DFT results

With GGA-PBEsol, we obtain for cubic Ca<sub>6</sub>Fe<sub>2</sub>O in Fm-3m, #225 a net magnetization of 0.46 μB per atom.

Calculations on tetragonal SmAu₂Ge₂ in I4/mmm, No. 139 with PBEsol+SOC yield a net magnetization of 1.14 μB per atom.

With LDA, we obtain for hexagonal Mg<sub>6</sub>MnAs<sub>2</sub> in P-62m, #189 (ε_[0001] = +0.75%, uniaxial) a net magnetization of 0.38 μB per atom.

Calculations on tetragonal Rb<sub>2</sub>MoOCl<sub>5</sub> in I4mm, #107 (under biaxial strain of +2% in the (110) plane, other dimensions fixed) with LDA yield a net magnetization of 0.11 μB per atom.

With BLYP, we obtain for rhombohedral H<sub>4</sub>MnAs<sub>3</sub>NS<sub>6</sub> in R3, #146 (biaxially strained by +1.5% in the (0001) plane) a net magnetization of 0.33 μB per atom.

Calculations on AgCo8 in I4/mmm with GGA-PBEsol yield a net magnetization of 1.42 μB per atom.

With GGA-PBEsol, we obtain for cubic CmPd<sub>3</sub> in Pm-3m, #221 (ε_[110] = +1.5%, uniaxial) a net magnetization of 0.00 μB per atom.

Calculations on cubic CuHf in Pm-3m, #221 with GGA-PBEsol (remark: doubtful) yield a net magnetization of 0.00 μB per atom.